Computed values

[rev-vdW-DF2] one nickel atom incorporated on the cobalt sublattice of CoSi at 4.3 Å below the Co/Si-terminated (100) face: Ni z-coordinate relative to the top atoms of the clean slab (positive towards vacuum) = -4.35 angstrom, Ni displacement from the ideal lattice site = 0.01 angstrom, shortest Ni–Si distance = 2.35 angstrom, shortest Ni–Co distance = 2.68 angstrom, net Bader charge of Ni = -0.41 e, maximum displacement of the host atoms = 0.03 angstrom
[rev-vdW-DF2] Si-terminated (112) slab of tetragonal MoSi2 with Ni substituted at one Si site 0.5 Å below the surface (remark: metastable, as a structure with a displaced host atom lies lower): Ni z-coordinate relative to the top atoms of the clean slab (positive towards vacuum) = -0.30 angstrom, Ni displacement from the ideal lattice site = 0.17 angstrom, shortest Ni–Si distance = 2.24 angstrom, shortest Ni–Mo distance = 2.71 angstrom, net Bader charge of Ni = -0.43 e, maximum displacement of the host atoms = 0.62 angstrom
[rev-vdW-DF2] Ni in place of one Mo atom 2.4 Å below the Si-terminated Mo3Si(110) surface: Ni z-coordinate relative to the top atoms of the clean slab (positive towards vacuum) = -2.49 angstrom, Ni displacement from the ideal lattice site = 0.16 angstrom, shortest Ni–Si distance = 2.37 angstrom, shortest Ni–Mo distance = 2.50 angstrom, net Bader charge of Ni = -0.31 e, maximum displacement of the host atoms = 0.32 angstrom
[rev-vdW-DF2] Ni in place of one Ru atom 0.8 Å below the stepped Ru(10-15) surface: Ni z-coordinate relative to the top atoms of the clean slab (positive towards vacuum) = -0.77 angstrom, Ni displacement from the ideal lattice site = 0.04 angstrom, shortest Ni–Ru distance = 2.57 angstrom, net Bader charge of Ni = -0.01 e, maximum displacement of the host atoms = 0.05 angstrom
[rev-vdW-DF2] Ni_Sc in Al3Sc(111) (Al/Sc-terminated, site depth 2.6 Å): Ni z-coordinate relative to the top atoms of the clean slab (positive towards vacuum) = -2.94 angstrom, Ni displacement from the ideal lattice site = 0.58 angstrom, shortest Ni–Al distance = 2.48 angstrom, net Bader charge of Ni = -1.50 e, maximum displacement of the host atoms = 0.27 angstrom
[rev-vdW-DF2] Ni_W in WSi2(112) (tetragonal, Si-terminated, site depth 1.2 Å): Ni z-coordinate relative to the top atoms of the clean slab (positive towards vacuum) = -1.48 angstrom, Ni displacement from the ideal lattice site = 0.28 angstrom, shortest Ni–Si distance = 2.36 angstrom, net Bader charge of Ni = -0.33 e, maximum displacement of the host atoms = 0.18 angstrom
[rev-vdW-DF2] (100) face of tungsten with one nickel atom incorporated substitutionally in its first atomic layer: Ni z-coordinate relative to the top atoms of the clean slab (positive towards vacuum) = -0.23 angstrom, Ni displacement from the ideal lattice site = 0.34 angstrom, shortest Ni–W distance = 2.57 angstrom, net Bader charge of Ni = -0.39 e, maximum displacement of the host atoms = 0.28 angstrom
[rev-vdW-DF2] Ni_Ti in Al3Ti(110) (Al-terminated, site depth 1.3 Å): Ni z-coordinate relative to the top atoms of the clean slab (positive towards vacuum) = -1.53 angstrom, Ni displacement from the ideal lattice site = 0.28 angstrom, shortest Ni–Al distance = 2.43 angstrom, net Bader charge of Ni = -1.06 e, maximum displacement of the host atoms = 0.10 angstrom
[rev-vdW-DF2] one Ni-for-Si substitution 3.1 Å deep in PtSi(011) with Si termination, axes b < a < c, Ni relaxes off the site: Ni z-coordinate relative to the top atoms of the clean slab (positive towards vacuum) = -4.90 angstrom, Ni displacement from the ideal lattice site = 1.84 angstrom, shortest Ni–Si distance = 2.22 angstrom, shortest Ni–Pt distance = 2.50 angstrom, net Bader charge of Ni = -0.27 e, maximum displacement of the host atoms = 0.29 angstrom
[rev-vdW-DF2] one Ni-for-Al substitution 1.1 Å deep in Al3Ta(110) with Al termination: Ni z-coordinate relative to the top atoms of the clean slab (positive towards vacuum) = -1.09 angstrom, Ni displacement from the ideal lattice site = 0.04 angstrom, shortest Ni–Al distance = 2.60 angstrom, shortest Ni–Ta distance = 2.80 angstrom, net Bader charge of Ni = -0.94 e, maximum displacement of the host atoms = 0.17 angstrom